According to r2SCAN+rVV10, monoclinic FeNbO₄ (space group #12) has a shear modulus of 60 GPa and a Young's modulus of 162 GPa.